Calculated properties

## Ti₄NbN₅ (R-3m), uniaxial [0001] strain of +1.5%
LDA results
mean lateral strain ε_lat: -0.431 %